Simulation summary

With PBE, we obtain for Ba2O6TiZr (space group Amm2) (+3% biaxial strain in the (001) plane) an electron effective mass of 1.64 mₑ.